gaseous IrCp(CO)2 | ωB97X-D3(BJ) | total dipole moment: 3.57 D
NiAl (nickel monoaluminide) (Pm3̄m), freestanding 1.21-nm-thick (110)-oriented thin film, thickness: 6 atomic layers, adsorbate: H (ordered, top side only), coverage: 8.6 atoms/nm² | DFT (r2SCAN) | relaxed interlayer distance between layers 1 and 2 from the top: 2.012 angstrom | relaxed interlayer distance between layers 2 and 3 from the top: 2.045 angstrom | relaxed interlayer distance between layers 3 and 4 from the top: 2.027 angstrom
gaseous RuCl2(CO)3, name: tricarbonyldichlororuthenium | ωB97M-V without VV10//ωB97X-D3(BJ) (remark: not checked against measurements) | mean static electronic polarisability: 16.4 Å^3
H₂O + SiH(OH)(GeH₃)₂ → Si(OH)₂(GeH₃)₂ + H₂ (in water), 1 molar in pure water, molecules treated as undissociated, explicit solvent omitted | ωB97M-V/C-PCM//B3LYP-D4 (remark: checked against only a few measurements) | reaction free energy at 25 °C: -83.6 kJ mol⁻¹
amorphous InGaZnO4, Zn atom (bonded to 5 O; 1.99 Å from the defect) at an O vacancy (charge +2; the missing O was bonded to 1 In and 3 Zn; nearest metals Zn at 2.0 Å, Zn at 2.1 Å, In at 2.3 Å, Zn at 2.6 Å and In at 3.2 Å) | LAK on r²SCAN geometries (remark: such values missed their lab check; a learned potential made the glass) | ⁶⁷Zn quadrupolar coupling constant C_Q: 21.6 MHz
C at the asymmetric 52.2° grain boundary (3 -4 0)/(2 -11 10) (Σ75) in CsCl-type RuAl, lowest arrangement found, 3.0 solute atoms per nm² | LAK + Landauer transport (remark: the same calculation in r2SCAN missed its lab check on pure metals' clean boundaries; the solute changed the boundary's structure) | added area-specific resistance vs. the undoped boundary: 0.63 fΩ m² | resistance–area product (RA): 2.05 fΩ m² | mean electron reflection probability for incidence from the (3 4̄ 0) grain: 73.4 % | mean electron reflection probability for incidence from the (2 1̄1 10) grain: 73.6 % | specific Landauer conductance (per unit area): 0.3592 ×10¹⁵ S/m²
SiGe (F-43m) with Sb on 3.7% of the Si sites (8.7×10²⁰ cm⁻³), ordered alloy, periodic array of neutral dopants, at the undoped r2SCAN lattice, no spin-orbit coupling | DFT (r2SCAN) (remark: the same calculation in HSE06 missed its lab check) | theoretical doped-minus-undoped band gap difference using the host-like band edges: -0.015 eV
Cu (copper) (Fm3̄m), ruthenium on the copper sublattice at the γ_us configuration for (111) slip by 1/6[112̄] | RPBE on r²SCAN geometries (remark: not checked against measurements) | segregation energy at the site closest to the fault plane (negative = bound): 0.029 eV | ΔE_seg (most favorable site near the fault, negative = segregation favored): -0.006 eV
amorphous SiO2 with 4.1 Si-CH3 per nm², O atom (in C2H4O; bonded to C, and to Si of the surface) of reacted MeCHO (turned into C3H7O (with CH3 from the slab, on Si)), coverage 0.69 per nm² | r²SCAN+rVV10 (remark: one small patch, and a learned potential made the glass; other products may be lower) | O–C bond length: 1.45 angstrom | length of the O-Si bond to the substrate: 1.62 angstrom | perpendicular height above the outermost heavy atom of the adsorbate-free substrate: -0.8 angstrom
amorphous 2:2:1 indium-gallium-zinc oxide, In atom (bonded to 6 O; 3.36 Å from the defect) at interstitial H (charge -1; as H on metal; nearest metals Zn at 1.8 Å, In at 1.8 Å, Ga at 2.5 Å, Ga at 3.1 Å and In at 3.2 Å) | LAK on r²SCAN geometries (remark: such values missed their lab check, which had only other elements; a learned potential made the glass; usually not the lowest form at this charge) | C_Q (e²qQ/h) of ¹¹⁵In: 128 MHz
LuNi₄B (P6/mmm) | r²SCAN + Boltzmann transport (remark: this method missed its lab check) | a-axis phonon-limited resistivity at 373 K: 34.2 uOhm cm | phonon-limited electrical resistivity along c at 373 K: 13.1 uOhm cm | directionally averaged electron-phonon resistivity at 373 K: 22.3 uOhm cm
Cu2O(100) with 5.6 bridging OH per nm² (a model of copper's native oxide), reaction O-H* + Si(nPr)(OMe)3 → O-Si(nPr)(OMe)2* + MeOH (Si(nPr)(OMe)3 = trimethoxy(propyl)silane), 1.43 nm² cell | rev-vdW-DF2//r²SCAN+rVV10 (remark: not checked against measurements) | E(adsorbed products) − E(separated reactants): -1.10 eV | E(separated products) − E(separated reactants): -0.58 eV | desorption energy of the gaseous by-product: 0.52 eV
clean W(110), reaction HfCp(NMe2)3 → C11H22HfN3* + H* (by C-H scission; HfCp(NMe2)3 = (cyclopentadienyl)tris(dimethylamido)hafnium) at a full inhibitor layer of C6H6 (bound by C6H6 → C6H5* + ½ H2; 2.7 per nm²), 1.48 nm² slab cell, gas phase at 10 Pa | transition-state theory on optB88-vdW//r²SCAN+rVV10 (remark: not checked against measurements; a product has no bond to the surface, and might desorb; assumes that the H is carried off; with estimated vibrations) | log10(r_net / s⁻¹) per site at 150 °C, competing reactions neglected: -12.1 | log10(r_net / s⁻¹) per site at 250 °C, competing reactions neglected: -11.1 | log10(r_net / s⁻¹) per site at 350 °C, competing reactions neglected: -10.4
amorphous In-Zn-O with In:Zn = 1:3, Zn atom (bonded to 4 O; 3.66 Å from the defect) at an O vacancy holding two H (charge +2; as one H on metal and a hydroxyl; the missing O was bonded to 1 In and 3 Zn; nearest metals Zn at 1.9 Å, Zn at 1.9 Å, In at 2.4 Å, Zn at 2.5 Å and Zn at 3.0 Å) | DFT (r2SCAN) (remark: not checked against measurements; a learned potential made the glass; without the cell's charged background, about 0.2 eV higher per unit of positive charge; with the core hole its sign may differ) | initial-state ΔBE(Zn 1s) vs. the Zn mean in the defect-free film: -0.26 eV | initial-state Zn 1s core-level binding energy shift relative to the same atom in the defect-free structure: -0.02 eV
GaN (wurtzite), Zn content 25% and Hf content 25% of cation sites, unstressed, disorder represented by a single Ga₂₄Zn₁₂Hf₁₂N₄₈ quasirandom cell | r²SCAN+rVV10 (remark: not checked against measurements) | longitudinal wave velocity along the c axis at constant electric displacement: 5.81 km/s
H/Si(110) at a coverage of one H on every top-layer Si atom, etch step (*Si)SiF3 + HF(g) → *SiH + SiF4(g) (HF breaking the last Si-Si back bond; once the site has reacted with 2 HF), simulation cell of 1.25 nm² | transition-state theory on rev-vdW-DF2//r²SCAN+rVV10 (remark: r2SCAN+rVV10 missed its lab check on barriers) | decadic logarithm of the barrier-crossing frequency per vacant site in s⁻¹ from the gas at 1 Torr and 25 °C: -19.4 | decadic logarithm of the barrier-crossing frequency per vacant site in s⁻¹ from the gas at 1 Torr and 250 °C: -10.0 | decadic logarithm of the barrier-crossing frequency per vacant site in s⁻¹ from the gas at 1 Torr and 600 °C: -4.9 | log10 of the rate constant in s⁻¹ for passage from the adsorbed state through the TS at 25 °C: -13.1 | log10 of the rate constant in s⁻¹ for passage from the adsorbed state through the TS at 250 °C: -2.7